{"compound": "MnNiN2", "space_group": "I-42d", "method": "DFT-r2SCAN", "average volume per atom [Å³ per atom]": 10}
{"compound": "Co3NiSe7S", "space_group": "Cm", "method": "rVV10", "average volume per atom [Å³ per atom]": 18}
{"compound": "Mg15Rh3CuHg2", "space_group": "C2/m", "method": "PET-OMAD-S (machine-learned potential)", "average volume per atom [Å³ per atom]": 20}
{"compound": "Ba2Sr3CaO6", "space_group": "C2", "method": "DFT-PBEsol", "average volume per atom [Å³ per atom]": 18}
{"compound": "MgScRhPt", "space_group": "F-43m", "method": "DFT-r2SCAN", "average volume per atom [Å³ per atom]": 16}
{"compound": "Ag5Cu4", "space_group": "P-3m1", "method": "EAM (force field)", "average volume per atom [Å³ per atom]": 15}
{"compound": "Hf2ZrSe4Te2", "space_group": "Cm", "method": "r2SCAN+D3(BJ)", "average volume per atom [Å³ per atom]": 27}
{"compound": "Ni3CdO7", "space_group": "R-3", "method": "DFT-PBEsol", "average volume per atom [Å³ per atom]": 11}